Relaxed structures from a DFT study of these cases:
- bulk polar (Pca21) Hf0.5Zr0.5O2; ordered alloy, stress-free
- bulk rock-salt TiN; stress-free
- a shorted capacitor of polar (Pca21) Hf0.5Zr0.5O2 (001) between Ti-ended TiN(111) electrodes; 8 cation planes thick, ordered alloy, rock-salt TiN strained to fit the film, abrupt single-domain model

They can include metastable forms, forms that only their symmetry keeps from distorting, and reference structures, such as a clean host or a free molecule. Many lattices were held, and may come from another functional. Learned potentials proposed many of the starting structures, and made any amorphous part.

A periodic stack of film and electrode (3 F, 24 Hf, 30 N, 93 O, 40 Ti and 24 Zr atoms), relaxed in r2SCAN+rVV10 with its third lattice vector free:
214
Lattice="5.2453 0 0 0.0046 15.1053 0 -1.6738 -2.3191 30.0385" pbc="T T T"
Hf 5.205 9.854 0.018
Zr 2.597 12.518 0.059
O 0.825 1.453 0.711
O 3.484 5.878 0.676
O 0.853 6.52 0.739
O 3.445 0.779 0.804
O 3.498 10.913 0.801
O 0.857 11.482 0.777
O 4.103 3.439 1.048
O 1.469 3.878 1.06
O 4.122 8.495 1.128
O 1.469 13.905 1.116
O 1.484 8.894 1.229
O 4.145 13.55 1.194
Hf 0.213 2.48 2.416
Zr 2.837 4.854 2.411
Hf 0.248 7.528 2.485
Zr 2.854 9.876 2.519
Hf 0.229 12.55 2.483
Zr 2.848 14.91 2.502
O 4.597 0.832 3.238
O 1.949 1.501 3.183
O 4.599 5.851 3.189
O 1.975 6.525 3.207
O 1.996 11.577 3.211
O 4.629 10.873 3.252
O 3.887 3.485 3.657
O 1.247 3.855 3.663
O 3.921 8.493 3.726
O 3.913 13.535 3.734
O 1.258 13.921 3.715
O 1.276 8.885 3.762
Hf -0.109 -0.203 5.002
Zr 2.516 2.481 4.969
Hf -0.105 4.828 4.963
Zr 2.521 7.507 5.024
Hf -0.101 9.856 5.029
Zr 2.527 12.547 5.023
O 3.373 0.771 5.686
O 0.76 1.484 5.718
O 3.397 5.808 5.702
O 0.758 6.505 5.736
O 3.383 10.831 5.718
O 0.758 11.545 5.737
O 4.103 3.458 6.228
O 1.459 3.856 6.227
O 4.096 8.483 6.282
O 1.454 8.877 6.289
O 4.098 13.528 6.261
O 1.452 13.921 6.253
Zr 2.843 -0.192 7.525
Hf 0.234 2.498 7.506
Zr 2.851 4.835 7.521
Hf 0.238 7.522 7.547
Hf 0.226 12.558 7.53
Zr 2.855 9.864 7.555
O 4.621 0.799 8.214
O 1.989 1.527 8.204
O 1.991 6.542 8.246
O 1.993 11.583 8.212
O 4.611 5.84 8.267
O 4.618 10.862 8.265
O 3.921 3.47 8.781
O 1.274 3.869 8.776
O 3.927 8.494 8.822
O 1.279 8.89 8.826
O 3.917 13.536 8.775
O 1.275 13.931 8.775
Hf -0.115 -0.203 10.03
Zr 2.513 2.485 10.048
Zr 2.519 12.545 10.046
Hf -0.103 4.824 10.059
Zr 2.526 7.523 10.09
Hf -0.111 9.85 10.086
O 3.358 0.755 10.689
O 0.736 1.5 10.741
O 0.744 11.559 10.742
O 3.399 5.818 10.786
O 0.772 6.506 10.824
O 3.369 10.829 10.766
O 4.091 3.461 11.326
O 1.453 3.861 11.308
O 4.082 13.527 11.29
O 1.435 13.919 11.287
O 4.094 8.485 11.373
O 1.456 8.884 11.365
Zr 2.832 -0.212 12.544
Hf 0.242 2.495 12.571
Zr 2.856 4.834 12.603
Hf 0.25 7.524 12.616
Zr 2.86 9.894 12.638
Hf 0.215 12.562 12.552
O -0.648 0.795 13.216
O 2.005 1.526 13.206
O -0.59 10.837 13.274
O 1.961 11.601 13.254
O -0.621 5.832 13.357
O 1.98 6.52 13.402
O 1.305 3.867 13.828
O 3.904 13.53 13.812
O 1.251 13.945 13.807
O 3.942 3.464 13.877
O 3.96 8.452 13.925
O 1.307 8.909 13.906
Hf -0.168 -0.165 15.057
Zr 2.5 2.402 15.107
Hf -0.09 4.753 15.115
Zr 2.462 12.631 15.111
Zr 2.492 7.581 15.194
Hf -0.185 9.831 15.151
O 3.334 10.86 15.559
O 0.668 1.553 15.672
O 3.325 0.706 15.783
O 3.815 6.124 15.987
O 1.154 6.23 16.119
O 0.845 11.349 16.06
O 1.27 -1.117 16.311
O 1.44 3.797 16.334
O 4.046 13.476 16.33
O 3.98 3.529 16.42
O 1.171 8.735 16.411
O 3.833 8.661 16.576
Hf -0.12 7.22 17.427
Zr 2.395 10.228 17.35
Zr 2.797 -0.485 17.624
Hf 0.253 2.756 17.629
Zr 2.678 4.949 17.615
Hf 0.24 12.698 17.652
F -0.899 10.94 17.986
F 1.791 1.331 18.051
F -0.888 1.109 18.245
O 3.477 6.755 18.743
O 0.938 -0.881 18.907
O 0.796 8.277 18.923
Ti -0.868 5.152 20.028
Ti -0.858 -0.941 20.142
Ti 1.764 6.697 20.096
Ti -0.968 11.203 20.076
Ti 1.736 12.672 20.132
Ti 1.707 0.589 20.164
Ti -0.921 2.145 20.196
Ti 1.683 3.69 20.161
Ti -0.926 8.137 20.175
Ti 1.671 9.642 20.196
N 2.565 2.158 21.226
N -0.034 6.669 21.25
N 2.576 -0.878 21.297
N -0.036 0.63 21.256
N -0.055 3.637 21.281
N 2.608 5.163 21.27
N 2.57 8.168 21.278
N -0.078 9.698 21.25
N 2.594 11.173 21.277
N -0.04 12.685 21.285
Ti 3.466 9.683 22.444
Ti 0.821 11.198 22.429
Ti 0.814 -0.875 22.483
Ti 3.459 0.647 22.457
Ti 0.867 2.145 22.471
Ti 3.452 3.65 22.459
Ti 0.802 5.162 22.452
Ti 3.439 6.65 22.458
Ti 0.847 8.17 22.474
Ti 3.433 12.705 22.465
N -0.928 -0.879 23.694
N 1.7 0.63 23.701
N -0.917 2.139 23.707
N 1.703 3.653 23.703
N -0.919 5.149 23.704
N 1.708 6.639 23.69
N -0.915 8.154 23.685
N 1.705 9.675 23.679
N -0.929 11.199 23.679
N 1.695 12.713 23.684
Ti 2.585 -0.876 24.93
Ti -0.021 6.651 24.937
Ti 2.57 8.151 24.932
Ti -0.045 9.695 24.906
Ti 2.542 11.202 24.913
Ti -0.043 12.706 24.922
Ti -0.06 0.629 24.953
Ti 2.562 2.128 24.967
Ti -0.044 3.645 24.956
Ti 2.591 5.141 24.96
N 0.801 -0.881 26.13
N 3.474 0.641 26.145
N 0.827 5.146 26.149
N 3.443 6.646 26.149
N 0.856 8.18 26.081
N 3.48 9.676 26.071
N 0.809 11.191 26.087
N 3.41 12.717 26.122
N 0.845 2.118 26.19
N 3.434 3.648 26.153
Ti 1.737 9.678 27.148
Ti 1.75 0.569 27.243
Ti -0.901 2.167 27.228
Ti -0.86 8.154 27.176
Ti -0.922 11.212 27.184
Ti 1.596 12.698 27.248
Ti -1.001 -0.88 27.267
Ti 1.705 3.639 27.282
Ti -0.911 5.149 27.311
Ti 1.645 6.672 27.295
O 0.026 9.71 28.343
O 2.649 8.251 28.355
O 2.553 -1.025 28.508
O -0.221 12.641 28.519
O -0.216 6.74 28.626
O 2.443 11.221 28.572
Zr 0.887 0.099 29.984
Hf 3.507 2.596 30.01
Zr 0.857 5.18 29.99
Hf 3.426 12.663 29.955

A periodic stack of film and electrode (3 F, 24 Hf, 30 N, 93 O, 40 Ti and 24 Zr atoms), relaxed in r2SCAN+rVV10 with its third lattice vector free:
214
Lattice="5.2453 0 0 0.0046 15.1053 0 0.7172 7.4885 30.0211" pbc="T T T"
Hf 5.136 9.969 0.002
Zr 2.493 12.665 0.211
O 3.574 6 0.636
O 0.901 1.563 0.722
O 3.493 0.923 0.784
O 3.479 11.021 0.771
O 0.845 11.598 0.831
O 0.941 6.569 0.888
O 4.211 3.596 0.971
O 1.561 3.976 0.98
O 4.104 8.599 1.147
O 1.478 9.023 1.093
O 4.117 13.653 1.173
O 1.462 14.105 1.234
Zr 2.836 5.047 2.337
Hf 0.231 2.647 2.379
Hf 0.255 7.676 2.468
Zr 2.833 10.016 2.479
Hf 0.206 12.735 2.505
Zr 2.869 15.085 2.51
O 1.962 1.658 3.184
O 4.58 6.043 3.203
O 2 11.747 3.199
O 4.615 1.022 3.252
O 1.987 6.67 3.251
O 4.596 11.054 3.252
O 3.875 3.67 3.6
O 1.236 4.02 3.613
O 3.91 8.682 3.723
O 1.27 9.059 3.708
O 3.921 13.722 3.746
O 1.267 14.081 3.761
Zr 2.54 2.655 4.932
Hf 5.15 5.001 4.925
Zr 2.541 7.669 5.005
Hf 5.145 10.031 5.001
Zr 2.53 12.715 5.017
Hf 5.156 15.081 5.012
O 0.789 1.641 5.73
O 3.423 5.991 5.714
O 0.774 6.662 5.739
O 3.403 11.017 5.73
O 3.396 16.062 5.707
O 0.775 11.706 5.751
O 4.127 3.629 6.187
O 1.481 4.017 6.19
O 4.116 8.667 6.267
O 1.473 9.046 6.258
O 4.114 13.703 6.277
O 1.468 14.081 6.278
Hf 0.237 2.659 7.487
Zr 2.854 4.998 7.487
Hf 0.245 7.692 7.513
Zr 2.858 10.047 7.534
Hf 0.244 12.734 7.539
Zr 2.859 15.079 7.527
O 1.985 6.695 8.249
O 1.999 11.748 8.25
O 1.989 16.778 8.223
O 4.606 6.03 8.257
O 4.623 11.047 8.274
O 4.613 16.089 8.262
O 3.915 3.643 8.734
O 1.273 4.027 8.741
O 3.927 8.682 8.8
O 1.282 9.054 8.8
O 3.927 13.714 8.81
O 1.283 14.099 8.807
Zr 2.54 2.622 10.032
Hf 5.165 5.007 10.004
Zr 2.544 7.688 10.049
Hf 5.158 10.03 10.054
Zr 2.532 12.739 10.078
Hf 5.133 15.065 10.066
O 0.752 16.763 10.738
O 3.432 6.016 10.77
O 0.806 6.658 10.837
O 3.421 11.028 10.795
O 0.789 11.704 10.783
O 3.422 16.079 10.834
O 4.114 3.661 11.239
O 1.472 4.02 11.277
O 4.141 8.666 11.346
O 1.496 9.047 11.343
O 1.452 14.09 11.332
O 4.094 13.71 11.361
Zr 2.863 5.011 12.539
Hf 5.47 17.79 12.515
Hf 5.54 7.708 12.596
Zr 2.908 10.04 12.602
Hf 5.496 12.711 12.571
Zr 2.835 15.034 12.696
O 1.919 16.785 13.155
O 2.013 11.73 13.328
O 4.623 6.054 13.367
O 1.992 6.667 13.408
O 4.664 11.001 13.361
O 4.505 16.235 13.53
O 3.958 3.673 13.723
O 1.336 3.987 13.809
O 1.205 14.093 13.827
O 4.018 8.637 13.897
O 1.392 9.069 13.901
O 4.003 13.582 13.873
Hf 5.223 4.958 15.034
Zr 2.629 17.542 14.952
Hf 5.172 9.988 15.135
Zr 2.471 12.843 15.104
Zr 2.571 7.701 15.182
Hf 4.866 15.049 15.173
O 3.87 11.36 16.032
O 1.026 16.439 15.974
O 1.283 6.257 16.08
O 3.921 6.339 16.111
O 1.221 11.37 16.071
O 3.956 18.926 16.127
O 1.023 13.844 16.306
O 1.353 18.833 16.333
O 1.263 8.836 16.438
O 3.934 8.846 16.416
O 3.789 16.467 16.464
O 3.753 13.822 16.58
Zr 2.278 15.234 17.239
Zr 2.626 5.055 17.429
Hf 5.259 7.42 17.383
Hf 5.162 12.413 17.418
Hf 5.179 17.827 17.419
Zr 2.618 10.158 17.53
O 0.845 10.843 18.666
O 3.495 12.078 18.69
O 0.926 16.509 18.691
O 3.475 18.192 18.671
O 0.83 13.681 18.827
O 3.404 15.182 18.948
Ti 4.322 19.745 19.918
Ti 1.674 6.186 19.97
Ti 1.626 9.223 20.046
Ti 4.339 10.649 20.012
Ti 1.779 18.228 19.981
Ti 4.27 7.654 20.056
Ti 1.706 12.172 20.075
Ti 4.322 13.693 20.105
Ti 1.636 15.188 20.136
Ti 4.297 16.698 20.07
N 5.181 6.151 21.083
N 2.516 7.677 21.091
N 5.216 18.221 21.106
N 2.578 19.748 21.112
N 5.143 9.165 21.151
N 2.571 10.672 21.171
N 5.193 12.179 21.172
N 2.554 13.688 21.207
N 5.161 15.197 21.22
N 2.563 16.713 21.173
Ti 3.431 6.14 22.29
Ti 0.807 7.648 22.314
Ti 3.41 9.169 22.329
Ti 3.443 18.244 22.326
Ti 0.797 19.748 22.268
Ti 0.791 10.69 22.357
Ti 3.449 12.172 22.373
Ti 0.808 13.688 22.394
Ti 3.46 15.212 22.372
Ti 0.82 16.71 22.359
N 1.678 6.148 23.542
N 4.317 19.75 23.536
N 4.292 7.662 23.564
N 1.673 9.178 23.574
N 4.302 10.675 23.606
N 1.688 12.181 23.614
N 4.303 13.688 23.619
N 1.692 15.203 23.615
N 4.316 16.718 23.59
N 1.705 18.232 23.551
Ti 2.555 7.681 24.78
Ti 5.191 9.164 24.773
Ti 2.553 13.693 24.835
Ti 2.569 16.696 24.845
Ti 5.198 18.241 24.769
Ti 2.547 19.755 24.77
Ti 5.154 21.243 24.785
Ti 2.554 10.683 24.857
Ti 5.185 12.184 24.87
Ti 5.19 15.204 24.865
N 0.775 7.688 25.948
N 3.411 9.179 26.013
N 0.826 10.688 26.041
N 0.804 16.686 26.014
N 3.474 18.229 25.998
N 0.871 19.762 25.965
N 3.4 21.248 26.024
N 3.455 12.162 26.061
N 0.799 13.694 26.058
N 3.427 15.196 26.063
Ti 1.642 18.153 27.032
Ti 4.404 19.682 27.017
Ti 1.649 21.362 27.008
Ti 4.261 7.734 27.099
Ti 4.365 10.596 27.146
Ti 1.578 9.188 27.195
Ti 1.735 12.251 27.174
Ti 4.236 13.655 27.175
Ti 1.693 15.15 27.207
Ti 4.371 16.718 27.173
O 5.322 18.408 28.304
F 2.864 19.195 28.408
O 5.078 9.108 28.489
O 2.528 13.676 28.465
F 4.151 21.396 28.736
F 1.409 20.94 28.984
Hf 5.856 7.622 29.852
Zr 3.323 9.996 29.876
Hf 0.732 12.558 29.939
Zr 3.267 15.087 29.894
